r2SCAN+rVV10 run on Cs2LiPS4 (Fddd, no. 70) finished: quadrupole coupling size (Li) = 0.011 MHz, highest NQR line (Li) = 0.005 MHz, field gradient Vzz (P) = 0.116 ×10²¹ V/m², field gradient's asymmetry (P) = 0.65, field gradient Vzz (S) = 18.9 ×10²¹ V/m², field gradient's asymmetry (S) = 0.03
r2SCAN run on zirconium diantimonide (I4/mcm, no. 140) finished: quadrupole coupling size (Sb) = 257 MHz, highest NQR line (Sb) = 70.0 MHz